First-principles data

Q: What does r²SCAN+rVV10, without spin-orbit coupling, averaged at 300 K, over all directions give for CsTbBr4 (P-1)?
A: The mean hole mass is 3.04 mₑ.

Q: What does r²SCANh give for CuCd16Ge8Si8P31 (P1, no. 1)?
A: The density is 4.33 g/cm³.

Q: What does G0W0@r²SCAN give for Cd7S6Cl2 (P-4m2, no. 115)?
A: The calculated band gap by G0W0 is 2.66 eV.

Q: What does r²SCAN+rVV10 give for MgHg3Te4 (I-42m, no. 121)?
A: The shear modulus is 13 GPa and the Young's modulus is 35 GPa.

Task: estimate the r²SCAN+rVV10 result for La3SbTe3 (P213, no. 198).
Answer: volume 32 Å³ per atom

Q: What does r2SCAN give for Ca4Cu3Ga (Pm, no. 6)?
A: The shear modulus is 10 GPa and the Young's modulus is 27 GPa.

Task: estimate the r2SCAN result for LaAlBr6 (P4122, no. 91).
Answer: formation energy -1.7 eV per atom

Task: estimate the r2SCAN result for MgTi3C2N2 (R-3m).
Answer: shear modulus 181 GPa and Young's modulus 433 GPa